BiCrO3 (space group Pnma) was studied in Boltzmann equation in r2SCAN+U, where its κC/(κP + κC) at T = 300 K (r2SCAN+U phonon BTE) equals 32.59 % and its average phonon linewidth-to-frequency ratio at 300 K from the Boltzmann transport equation with r2SCAN+U equals 5.98 %.
Within Boltzmann equation in r2SCAN+U, Ni4TiGeO8 (space group F-43m) is found to have a κC/(κP + κC) at T = 300 K (r2SCAN+U phonon BTE) of 1.70 % and an average phonon linewidth-to-frequency ratio at 300 K from the Boltzmann transport equation with r2SCAN+U of 1.13 %.
monoclinic CaCuV2O7 (space group No. 13) was studied in Boltzmann equation in r2SCAN+U, where its κC/(κP + κC) at T = 300 K (r2SCAN+U phonon BTE) equals 53.77 % and its average phonon linewidth-to-frequency ratio at 300 K from the Boltzmann transport equation with r2SCAN+U equals 4.46 %.
CoTi2O2(PO4)2 (space group P21/c) was studied in Boltzmann equation in r2SCAN+U, where its κC/(κP + κC) at T = 300 K (r2SCAN+U phonon BTE) equals 12.69 % and its average phonon linewidth-to-frequency ratio at 300 K from the Boltzmann transport equation with r2SCAN+U equals 1.79 %.
Within Boltzmann equation in r2SCAN+U, orthorhombic ZnFe2O4 (space group No. 74) is found to have a κC/(κP + κC) at T = 300 K (r2SCAN+U phonon BTE) of 4.32 % and an average phonon linewidth-to-frequency ratio at 300 K from the Boltzmann transport equation with r2SCAN+U of 2.31 %.
delafossite CuFeO2 was studied in Boltzmann equation in r2SCAN+U, where its κC/(κP + κC) at T = 300 K (r2SCAN+U phonon BTE) equals 0.74 % and its mean phonon Γ/ω (r2SCAN+U, 300 K) equals 2.0 %.
Within Boltzmann equation in r2SCAN+U, inverse spinel NiFe2O4 (space group No. 74) is found to have a κC/(κP + κC) at T = 300 K (r2SCAN+U phonon BTE) of 1.59 % and an average phonon linewidth-to-frequency ratio at 300 K from the Boltzmann transport equation with r2SCAN+U of 1.15 %.
Within Boltzmann equation in r2SCAN+U, orthorhombic Gd2TiO5 (space group No. 62) is found to have a κC/(κP + κC) at T = 300 K (r2SCAN+U phonon BTE) of 7.79 % and a mean phonon Γ/ω (r2SCAN+U, 300 K) of 2.2 %.